First-principles data

MnFe4Co6Si [Immm, no. 71] by r2SCAN meta-GGA -> mass per unit volume 8.06 g/cm³, decomposition energy ΔEd (compound minus competing phases) 17 meV atom⁻¹, E_coh per atom 4.87 eV per atom, density of states at the Fermi level 0.20 per eV per atom
BeRe3N6 [Cmc21, no. 36] by r2SCAN meta-GGA -> shear modulus of elasticity 109 GPa, Young's modulus of elasticity 275 GPa
YNiF5 [C2/c] by HSE06 hybrid DFT -> theoretical minimum direct band gap 6.41 eV
LaNi2Al3 [P6/mmm, no. 191] by r²SCAN, from the Fermi surface -> directionally averaged Drude plasma energy 4.85 eV